{"formula": "Cr2CuBa2F14", "sg": "C2/c", "xc": "r2SCAN+U shifted to the HSE06 gap", "η_max of an ideal 0.5 μm thick solar cell (direct transitions only) [%]": 11.1}
{"formula": "LiPdIrF6", "sg": "P-31c", "xc": "r2SCAN shifted to the HSE06 gap", "η_max of an ideal 0.5 μm thick solar cell (direct transitions only) [%]": 7.7}
{"formula": "C14H16N2O3S", "sg": "Pc", "xc": "r2SCAN+rVV10 shifted to the HSE06 gap", "η_max of an ideal 0.5 μm thick solar cell (direct transitions only) [%]": 1.7}
{"formula": "C20H8CoN6S8", "sg": "P-1", "xc": "r2SCAN+rVV10 shifted to the HSE06 gap", "η_max of an ideal 0.5 μm thick solar cell (direct transitions only) [%]": 24.8}
{"formula": "C14H17BF2N4", "sg": "P-1", "xc": "r2SCAN+rVV10 shifted to the HSE06 gap", "η_max of an ideal 0.5 μm thick solar cell (direct transitions only) [%]": 21.9}
{"formula": "Cr2Sr2O7", "sg": "C2/m", "xc": "r2SCAN+U shifted to the HSE06 gap", "η_max of an ideal 0.5 μm thick solar cell (direct transitions only) [%]": 12.2}
{"formula": "Cs3BaP2O8", "sg": "C2/m", "xc": "r2SCAN shifted to the HSE06 gap", "η_max of an ideal 0.5 μm thick solar cell (direct transitions only) [%]": 6.2}
{"formula": "PuCeBr6", "sg": "C2/m", "xc": "r2SCAN+rVV10 shifted to the HSE06 gap", "η_max of an ideal 0.5 μm thick solar cell (direct transitions only) [%]": 0.1}